[PET-MAD-S 1.6 (machine-learned potential)] Ag₈Au (No. 139), under biaxial strain of +0.5% in the (001) plane: volume per atom = 18 Å3/atom
[r2SCAN meta-GGA] Cd₄PbSSe₄ (No. 160): a-axis lattice constant = 4.052 Å, c lattice constant = 49.86 Å, mass per unit volume = 7.060 g/cm^3, mean nearest-neighbour (NN) spacing = 2.844 Å
[HSE06 hybrid DFT] Ni₁₄CoMn (No. 38) (remark: doubtful: it includes the strain energy of another functional's geometry): E_f = -0.1 eV/atom
[r2SCAN meta-GGA] Sc₆AsP₂Sb₃ (No. 12), under biaxial strain of -0.5% in the (010) plane: mean density of states in a window of roughly ±0.4 eV centred on EF = 0.194 states/eV per atom, energy relative to the unstrained structure = 0.598 meV per atom, average in-plane normal stress (+ tensile, − compressive) = -0.841 GPa
[LAK] IrRhSrGe₂ (No. 119), under biaxial strain of +1% in the (110) plane: mean density of states in a window of roughly ±0.2 eV centred on EF = 0.249 states/eV per atom, energy relative to the unstrained structure = 2.176 meV per atom, average in-plane normal stress (+ tensile, − compressive) = 1.828 GPa
[r2SCAN0] LaAlSiO (P63mc): calculated Eg = 1.8 eV
[SevenNet-0 (machine-learned potential)] Al₂InYO₆ (No. 8) (remark: without LO-TO splitting): top zone-centre optical mode = 793 cm-1
[HSE06 hybrid DFT] Sc₄BSb₂ (No. 139), under biaxial strain of -3% in the (100) plane: calculated Eg = 0.0 eV
[MEAM (force field)] NiCo₃ (No. 221), at 8 GPa: enthalpy relative to the P6̄m2 phase = -6.10 meV per atom
[PET-OMat-S (machine-learned potential)] MnNbO3 (R-3c): incompressibility = 173 GPa
[r2SCAN meta-GGA] ScCaSb₂ (No. 139): volume per atom = 29 Å3/atom
[HSE06+D3] SiI₄ (silicon tetraiodide) (No. 217): calculated direct band gap = 3.380 eV, median optical transition energy = 8.263 eV